We ran MACE-MPA-0 (machine-learned potential) on SnCSi2O8 (space group C2) and found that its lowest optical phonon at the zone centre (negative if imaginary) is 103.2 cm⁻¹.